DFT results

MgZn2S3 in Cmc21, bands: hse06, direction: fastest, kelvin: 300, field: 100, length: 50; ensemble Monte Carlo (on r2SCAN's valleys corrected by HSE06); maximum electron drift velocity: 1.82 10⁷ cm/s; E-field to attain 90% of max. electron velocity: 75 kV/cm; field E_peak of maximum electron drift velocity: 97 kV/cm; drop in electron drift velocity from its peak to its value at twice the peak field: 39 %; electron drift velocity under an applied field of 100 kV/cm: 1.82 10⁷ cm/s; average electron energy at 100 kV/cm: 0.355 eV
tetragonal BaZrN2 in P4/nmm, bands: hse06, direction: fastest, kelvin: 300, field: 100, length: 50; ensemble Monte Carlo (on r2SCAN's valleys corrected by HSE06) (remark: still rising where the simulation ends); maximum electron drift velocity: 1.93 10⁷ cm/s
Be2PN3 in Cmc21, bands: hse06, direction: fastest, kelvin: 300, field: 100, length: 50; ensemble Monte Carlo (on r2SCAN's valleys corrected by HSE06); maximum electron drift velocity: 1.93 10⁷ cm/s; E-field to attain 90% of max. electron velocity: 250 kV/cm; drop in electron drift velocity from its peak to its value at twice the peak field: 5 %; electron drift velocity under an applied field of 100 kV/cm: 1.48 10⁷ cm/s; average electron energy at 100 kV/cm: 0.071 eV; mean electron velocity over the first 50 nm of travel (E = 100 kV/cm): 1.38 10⁷ cm/s
trigonal SrBi2O6 in P-31m, bands: hse06, direction: fastest, kelvin: 300, field: 100, length: 50; ensemble Monte Carlo (on r2SCAN's valleys corrected by HSE06); maximum electron drift velocity: 1.65 10⁷ cm/s; E-field to attain 90% of max. electron velocity: 320 kV/cm; electron drift velocity under an applied field of 100 kV/cm: 0.79 10⁷ cm/s; average electron energy at 100 kV/cm: 0.053 eV; mean electron velocity over the first 50 nm of travel (E = 100 kV/cm): 0.76 10⁷ cm/s; Monte Carlo electron mobility along the field: 110 cm² V⁻¹ s⁻¹
GaAl3N4 in Pm, bands: hse06, direction: fastest, kelvin: 300, field: 100, length: 50; ensemble Monte Carlo (on r2SCAN's valleys corrected by HSE06); maximum electron drift velocity: 2.67 10⁷ cm/s; E-field to attain 90% of max. electron velocity: 240 kV/cm; field E_peak of maximum electron drift velocity: 370 kV/cm; drop in electron drift velocity from its peak to its value at twice the peak field: 26 %; electron drift velocity under an applied field of 100 kV/cm: 1.91 10⁷ cm/s; average electron energy at 100 kV/cm: 0.079 eV